DFT results

Q: What does r²SCAN give for the recoil ejection of TiCl from the surface of initially clean TiN(100) with 11.2 Cl atoms added per nm² (outward-normal kick to the whole TiCl group, 1 Ti-N and 4 Ti-Cl bonds to the surface, Ti 2.28 Å below the highest atom, 0.71 nm² cell, 0 K)?
A: The mean Bader charge on the bonded N neighbors before the kick is -1.79 e.